First-principles data

Within the study of a defect (r²SCAN+rVV10, against HSE06's band edges), the H interstitial in CuHgBeGaTe₄ (#82) is found to have a ΔH_f of the defect at E_F = E_VBM + E_g/2 in its most favorable growth limit of 1.72 eV.
The Li interstitial in LuAlO₃ (#206) was studied in the study of a defect (r²SCAN, against HSE06's band edges, with one trapped carrier's self-interaction removed), where its ΔH_f of the defect at E_F = E_VBM + E_g/2 in its most favorable growth limit equals 0.59 eV and its mid-gap formation enthalpy ΔH_f of the Li interstitial (Δμ_Li = 0 relative to the element) equals -0.08 eV.
The H interstitial in In₄Al₄SbAs₇ (#3) was studied in the study of a defect (r²SCAN+rVV10, against HSE06's band edges), where its ΔH_f of the defect at E_F = E_VBM + E_g/2 in its most favorable growth limit equals 1.79 eV.
The H interstitial in NaSiB₃ (#166) was studied in the study of a defect (r²SCAN+rVV10, against HSE06's band edges), where its ΔH_f of the defect at E_F = E_VBM + E_g/2 in its most favorable growth limit equals 2.33 eV.
Within the study of a defect (r²SCAN+rVV10, against HSE06's band edges, with one trapped carrier's self-interaction removed), the H interstitial in rock-salt MgSe is found to have a ΔH_f of the defect at E_F = E_VBM + E_g/2 in its most favorable growth limit of 2.04 eV.
The H interstitial in MgZn₂N₂ (#164) was studied in the study of a defect (r²SCAN, against HSE06's band edges), where its ΔH_f of the defect at E_F = E_VBM + E_g/2 in its most favorable growth limit equals 0.62 eV.
Within the study of a defect (r²SCAN+rVV10, against HSE06's band edges, with one trapped carrier's self-interaction removed), Ba-site K in Na₃LiBa₄Te₄F₄ (#111) is found to have a ΔH_f of the defect at E_F = E_VBM + E_g/2 in its most favorable growth limit of -0.18 eV.
Within the study of a defect (r²SCAN+rVV10, against HSE06's band edges), N-site C in HfNBr (#59) is found to have a ΔH_f of the defect at E_F = E_VBM + E_g/2 in its most favorable growth limit of 1.44 eV.
Within the study of a defect (r²SCAN, against HSE06's band edges), the Cu interstitial in La₂Mo₃O₁₂ (#15) is found to have a ΔH_f of the defect at E_F = E_VBM + E_g/2 in its most favorable growth limit of -0.03 eV and a mid-gap formation enthalpy ΔH_f of the Cu interstitial (Δμ_Cu = 0 relative to the element) of -0.03 eV.
Within the study of a defect (r²SCAN+rVV10, against HSE06's band edges), Si on P's site in AgPS3 (P42/mnm) is found to have a ΔH_f of the defect at E_F = E_VBM + E_g/2 in its most favorable growth limit of 0.21 eV.
The H interstitial in anti-K2NiF4-type Ca₄P₂O was studied in the study of a defect (r²SCAN, against HSE06's band edges), where its ΔH_f of the defect at E_F = E_VBM + E_g/2 in its most favorable growth limit equals 1.21 eV and its E_f(H_i⁺, E_F = E_VBM) equals 0.18 eV.
Within the study of a defect (r²SCAN+rVV10, against HSE06's band edges), a Rb vacancy in Rb₆Sn₂O₃Br₄ (#164) is found to have a ΔH_f of the defect at E_F = E_VBM + E_g/2 in its most favorable growth limit of 0.25 eV.
Within the study of a defect (r²SCAN, against HSE06's band edges), a N vacancy in Mg₃AsN (#167) is found to have a ΔH_f of the defect at E_F = E_VBM + E_g/2 in its most favorable growth limit of 0.66 eV.
Te on I's site in SrCa2SbI3 (P4/mmm) was studied in the study of a defect (r²SCAN, against HSE06's band edges), where its ΔH_f of the defect at E_F = E_VBM + E_g/2 in its most favorable growth limit equals 0.27 eV.
Zn on Sc's site in Ca2ScSbN4 (P2/c) was studied in the study of a defect (r²SCAN+rVV10, against HSE06's band edges), where its ΔH_f of the defect at E_F = E_VBM + E_g/2 in its most favorable growth limit equals 0.94 eV.
Within the study of a defect (r²SCAN+rVV10, against HSE06's band edges), As on Se's site in Mg3CdSe4 (I-42m) is found to have a ΔH_f of the defect at E_F = E_VBM + E_g/2 in its most favorable growth limit of 1.55 eV.
Bi-site Pb in La₃Bi₅O₈I₄Br₄ (#35) was studied in the study of a defect (r²SCAN+rVV10, against HSE06's band edges, with one trapped carrier's self-interaction removed), where its ΔH_f of the defect at E_F = E_VBM + E_g/2 in its most favorable growth limit equals 0.27 eV.
The H interstitial in Zn₂Be₃Te₅ (#4) was studied in the study of a defect (r²SCAN, against HSE06's band edges), where its ΔH_f of the defect at E_F = E_VBM + E_g/2 in its most favorable growth limit equals 1.48 eV.
Within the study of a defect (r²SCAN, against HSE06's band edges), the H interstitial in BaCuZnPTe (#62) is found to have a ΔH_f of the defect at E_F = E_VBM + E_g/2 in its most favorable growth limit of 1.33 eV.
Interstitial H in Na3LiBe4Sb4 (P-3m1) was studied in the study of a defect (r²SCAN, against HSE06's band edges), where its ΔH_f of the defect at E_F = E_VBM + E_g/2 in its most favorable growth limit equals 0.91 eV.
Within the study of a defect (r²SCAN+rVV10, against HSE06's band edges), Al-site Mg in AgAlSeS (#33) is found to have a ΔH_f of the defect at E_F = E_VBM + E_g/2 in its most favorable growth limit of 0.42 eV.
Within the study of a defect (r²SCAN, against HSE06's band edges), Te on I's site in Ca2AsI (R-3m) is found to have a ΔH_f of the defect at E_F = E_VBM + E_g/2 in its most favorable growth limit of -0.02 eV.
Ag-site Pd in wurtz-stannite Ag₂CdGeS₄ was studied in the study of a defect (r²SCAN+rVV10, against HSE06's band edges), where its ΔH_f of the defect at E_F = E_VBM + E_g/2 in its most favorable growth limit equals 1.12 eV.
Interstitial H in BeSiP2 (Pna21) was studied in the study of a defect (r²SCAN+rVV10, against HSE06's band edges), where its ΔH_f of the defect at E_F = E_VBM + E_g/2 in its most favorable growth limit equals 2.03 eV.
Within the study of a defect (r²SCAN+rVV10, against HSE06's band edges), Se-site As in Sr₂ZnGe₂OSe₆ (#113) is found to have a ΔH_f of the defect at E_F = E_VBM + E_g/2 in its most favorable growth limit of 1.56 eV.
The H interstitial in Mg₁₃TeS₁₂ (#12) was studied in the study of a defect (r²SCAN, against HSE06's band edges), where its ΔH_f of the defect at E_F = E_VBM + E_g/2 in its most favorable growth limit equals 2.16 eV.
Within the study of a defect (r²SCAN, against HSE06's band edges), interstitial H in Cu2ZnSiSe4 (P-42m) is found to have a ΔH_f of the defect at E_F = E_VBM + E_g/2 in its most favorable growth limit of 1.77 eV.
The H interstitial in In₂Ga₇AlAs₁₀ (#1) was studied in the study of a defect (r²SCAN+rVV10, against HSE06's band edges), where its ΔH_f of the defect at E_F = E_VBM + E_g/2 in its most favorable growth limit equals 2.01 eV.
An Au vacancy in AuP₅O₁₃ (#9) was studied in the study of a defect (r²SCAN+rVV10, against HSE06's band edges), where its ΔH_f of the defect at E_F = E_VBM + E_g/2 in its most favorable growth limit equals -0.85 eV.
The Cu interstitial in Lu₂Si₂O₇ (#227) was studied in the study of a defect (r²SCAN, against HSE06's band edges), where its ΔH_f of the defect at E_F = E_VBM + E_g/2 in its most favorable growth limit equals 5.50 eV and its mid-gap formation enthalpy ΔH_f of the Cu interstitial (Δμ_Cu = 0 relative to the element) equals 5.50 eV.
Within the study of a defect (r²SCAN, against HSE06's band edges), O-site N in Zr₂O₃S (#4) is found to have a ΔH_f of the defect at E_F = E_VBM + E_g/2 in its most favorable growth limit of 0.94 eV.
Mg vacancy in Mg4Zn2As3N9 (Cmc21) was studied in the study of a defect (r²SCAN, against HSE06's band edges, with one trapped carrier's self-interaction removed), where its ΔH_f of the defect at E_F = E_VBM + E_g/2 in its most favorable growth limit equals 4.15 eV.